Calculated properties

Compound & Space group & Method & Result \\
\hline
PbCd5Cl12 & C2/m & r²SCAN+rVV10 & nearest-neighbour bond length d(Cd–Cl) 2.64 Å; nearest-neighbour bond length d(Pb–Cl) 2.87 Å \\
hexagonal lanthanum nickel beryllium iodide (La$_{2}$NiBeI) & P-6m2 & r²SCAN+rVV10 & ΔE$_{f}$ -0.72 eV atom⁻¹ \\